Simulation summary

HSE06-D3//r2SCAN+rVV10 gives atomic O adsorbed on β-Si3N4(0001) with 6.0 Si-H and 6.0 NH per nm² (coverage 0.67 per nm², reacted: OH (with H from the surface, on Si)) (remark: not checked against measurements; other products may be lower) an adsorption energy of the reacted state relative to the gas-phase molecule (negative if exothermic) of -6.40 eV.
r2SCAN+rVV10 gives the ligand transfer F* + SiCl4 → Cl* + SiFCl3, which hands Cl to a top Hf atom (originally bonded to 6 F) on HfF4 (100) (surface area of 1.52 nm² per cell) a Cl-Hf separation at the saddle point (bond formed in the reaction) of 2.55 Å, a Si-F separation at the saddle point (bond formed in the reaction) of 1.94 Å, an interatomic Si-Cl distance in the activated complex (bond cleaved by the reaction) of 2.32 Å, an interatomic F-Hf distance in the activated complex (bond cleaved by the reaction) of 2.07 Å and a ν_imag of the transition state (lower bound) of 84 cm^-1.